Calculated properties

formula, space group, method, V/N [Å³/atom]
Zr2VCoCu2, C2/m, r2SCAN, 14.9
InSe, Cm, LDA, 28.5
MgCdZnSe3, P63mc, PBEsol, 25.5
AuAg2In, P-3m1, PBEsol, 18.2
Sc3Pt3CuGe2, P-62m, PET-MAD-S 1.6 (machine-learned potential), 16.7
InAl3N4, R3m, HSE06, 11.6
FeNiCu2, P4mm, PBEsol, 11.1
In2Al4Te5Se, Cm, PET-OMAD-S+D3(BJ) (machine-learned potential), 28.7